| Formula | Space group | Method | Remark | Magnetization M [μB per atom] |
|---|---|---|---|---|
| triclinic tungstia | P$\bar{1}$, no. 2 | r2SCAN | - | 0.00 |
| Ca$_{5}$Y$_{2}$Te$_{7}$ | I4/mmm, no. 139 | r2SCAN+rVV10 | - | 0.00 |
| Co4Be17Al3 | R3m | r2SCAN | the magnetic order is undecided | 0.00 |
| ordered ZnHf$_{0.5}$Ti$_{0.5}$N$_{2}$ | Cc, no. 9 | r2SCAN | - | 0.00 |